Computed values

Sn<sub>3</sub>Sb<sub>2</sub>As [I4/mmm] by r2SCAN+rVV10 → N(E<sub>F</sub>) including spin-orbit coupling 0.36 per eV per atom
Ba2ScPd3Sb4 [P-4m2] by r2SCAN+rVV10 → N(E<sub>F</sub>) including spin-orbit coupling 0.34 per eV per atom
barium platinum phosphide (BaPtP<sub>2</sub>) [Cm] by DFT-r2SCAN → N(E<sub>F</sub>) including spin-orbit coupling 0.03 per eV per atom
Sc<sub>12</sub>Ni<sub>6</sub>Au intermetallic [Im-3] by DFT-r2SCAN → N(E<sub>F</sub>) including spin-orbit coupling 0.92 per eV per atom
Ta<sub>5</sub>MnRu<sub>6</sub> intermetallic [Immm] by DFT-r2SCAN → N(E<sub>F</sub>) including spin-orbit coupling 0.71 per eV per atom, atomisation energy per atom including spin-orbit effects 6.87 eV/atom
Mg<sub>4</sub>PtSn<sub>3</sub> intermetallic [P4/mmm] by DFT-r2SCAN → N(E<sub>F</sub>) including spin-orbit coupling 0.36 per eV per atom
Sc<sub>5</sub>Mg<sub>2</sub>Hf intermetallic [I4/mmm] by DFT-r2SCAN → N(E<sub>F</sub>) including spin-orbit coupling 0.84 per eV per atom, atomisation energy per atom including spin-orbit effects 3.69 eV/atom
Ti4C2BiS [P-6m2] by DFT-r2SCAN → N(E<sub>F</sub>) including spin-orbit coupling 0.46 per eV per atom
V<sub>4</sub>NiPt<sub>5</sub> intermetallic [P4/mmm] by DFT-r2SCAN → N(E<sub>F</sub>) including spin-orbit coupling 0.76 per eV per atom, atomisation energy per atom including spin-orbit effects 5.42 eV/atom
titanium tantalum germanide (Ti<sub>3</sub>Ta<sub>2</sub>Ge<sub>3</sub>) [P6<sub>3</sub>/mcm] by DFT-r2SCAN → N(E<sub>F</sub>) including spin-orbit coupling 0.61 per eV per atom
LaRhHg intermetallic [Cmcm] by DFT-r2SCAN → N(E<sub>F</sub>) including spin-orbit coupling 0.50 per eV per atom
NaBeCrTe3 [Cmcm] by r2SCAN+rVV10 → N(E<sub>F</sub>) including spin-orbit coupling 0.15 per eV per atom
PaFeH5 [Immm] by DFT-r2SCAN → N(E<sub>F</sub>) including spin-orbit coupling 0.40 per eV per atom
Sr<sub>5</sub>PtAg<sub>2</sub> intermetallic [C2/c] by DFT-r2SCAN → N(E<sub>F</sub>) including spin-orbit coupling 0.56 per eV per atom
iron copper antimonide (FeCuSb<sub>6</sub>) [C2/m] by DFT-r2SCAN → N(E<sub>F</sub>) including spin-orbit coupling 0.34 per eV per atom
LaPdAgSn2 [P4/nmm] by DFT-r2SCAN → N(E<sub>F</sub>) including spin-orbit coupling 0.36 per eV per atom